First-principles data

Compound & Symmetry & Functional & Remark & Average electron effective mass [m_0] \\
\hline
Ba2Sb2O5 & P21/c & r²SCAN & - & 0.58 \\
orthorhombic K$_2$Al$_2$Po$_3$Te & Fmm2, No. 42 & PBEsol & - & 0.29 \\
monoclinic Cu$_2$CdSiS$_3$Se & Cm, No. 8 & HSE06 & - & 0.20 \\
tetragonal LaTaN$_2$Se & P4mm, No. 99 & PBEsol & - & 0.45 \\
monoclinic Ca$_2$LaTaO$_6$ & P2$_1$/c, No. 14 & r²SCAN & - & 1.19 \\
trigonal Ca$_3$Zn$_3$S$_5$Se & P3m1, No. 156 & LDA & - & 0.19 \\
monoclinic HfRuI$_2$Br$_4$ & C2/m, No. 12 & vdW-DF & doubtful & 1.00 \\
rhombohedral CaMgSe$_2$ & R$\bar{3}$m, No. 166 & TASK & - & 0.44 \\
monoclinic NaLa$_2$TaS$_3$O$_3$ & Pc, No. 7 & r²SCAN & doubtful & 2.44 \\
triclinic Co$_2$Ir$_2$Sb$_4$TeSe$_3$ & P1, No. 1 & r²SCAN & doubtful & 0.50 \\
trigonal Zn$_3$Cd$_3$SeTe$_5$ & P3m1, No. 156 & r²SCAN & - & 0.13 \\
tetragonal Tl$_2$NaInF$_6$ & I4/m, No. 87 & TASK & - & 0.63 \\
CsNdO2 & R-3m & r²SCAN+SOC & - & 0.54 \\
Ca3MgC6 & Pm & PBEsol+D3(BJ) & - & 0.81 \\
orthorhombic Zr$_2$SnGeO$_8$ & Cmmm, No. 65 & rSCAN & - & 0.40 \\
Pb5S2Se3 & I4/mmm & r²SCAN & - & 0.16 \\
rhombohedral Ca$_4$As$_2$ClI & R$\bar{3}$m, No. 166 & PBEsol & - & 0.43 \\
trigonal Rb$_6$OTe$_2$ & P$\bar{3}$m1, No. 164 & r²SCAN+D3(BJ)-ATM & - & 0.31 \\
orthorhombic Rb$_2$PdF$_3$Cl & Amm2, No. 38 & r²SCAN+D3(BJ)-ATM & doubtful & 2.04 \\
rhombohedral Zn$_5$SeTe$_4$ & R3m, No. 160 & r²SCAN & - & 0.14 \\
RbCa2TaO5 & Immm & mBEEF & - & 1.15 \\
rhombohedral YScAl$_2$N$_4$ & R3m, No. 160 & r²SCAN-L & - & 0.36 \\
trigonal Hf$_2$SnS$_5$Se & P3m1, No. 156 & HLE16 & - & 0.71 \\
tetragonal In$_2$CdF$_4$ & I4/mmm, No. 139 & LDA & - & 0.26 \\
Li2HgSiS3Se & Cm & PBEsol & - & 0.22 \\
rhombohedral SbAlF$_6$ & R$\bar{3}$, No. 148 & PBEsol & - & 0.97 \\
trigonal KGaPH & P3m1, No. 156 & PBEsol+D3(BJ)+SOC & - & 0.15 \\
orthorhombic Li$_2$AgPSe$_2$S$_2$ & Fmm2, No. 42 & EV93 & doubtful & 0.62 \\
rhombohedral CaSrNF & R3m, No. 160 & r²SCAN & - & 0.38 \\
Zn6SeTe5 & R3 & PBEsol+D3(BJ) & - & 0.09 \\
LiCd2InTe2Se2 & Fmm2 & AM05 & - & 0.13 \\
cubic KAg$_3$TiSe$_4$ & P$\bar{4}$3m, No. 215 & GAM & - & 0.47 \\